| crystal | system | functional | remark | average length of the bonds undergoing the stretching vibration [Å] |
|---|---|---|---|---|
| α-cristobalite SiO$_2$(101) surface with 4.9 single silanol groups per nm² | band of the O-H stretch of hydrogen-bonded OH bonded to Si (mixed with the O-H stretch of weakly hydrogen-bonded OH bonded to Hf and Si; the higher in wavenumber of 2 such; one mode per cell) at the reacting site after the step O-HfCl3* + glycol → O-HfCl2(OCH2CH2OH)* + HCl (earlier: HfCl4 binds at O-H and loses Cl as HCl), 1.6 nm² surface cell | rev-vdW-DF2 | the product may have lower forms | 0.980 |